[DFT (LDA)] Ba2Ag3Al4Sn (No. 21), In substituting for Al (site 3 of 3), 1 out of 12: near-Fermi-level density of states (DOS, window half-width ≈ 0.4 eV) = 0.530 states/eV per atom